1. am-HfO2 with a surface OH concentration of 6.7 per nm², surface Hf atom (bonded to 6 O, and to Cl of the adsorbate; 1.3 Å below the adsorbate-free surface's top heavy atom) beside reacted SiH3Cl (split into SiH3 (on O) and Cl (on Hf)), adsorbed at a surface density of 0.84 × 10¹⁴ per cm²: PBEsol ΔSCF on r2SCAN+rVV10 geometries (remark: its lab check passed, but had no case like this; one small patch, and a learned potential made the glass; its calibration, in a metal, may not carry over; other products may be lower; less sure for a transition metal in a compound) Hf 4f7/2 binding energy (referenced to the vacuum level of the adsorbate-free surface, calibrated to one measured line) 20.99 eV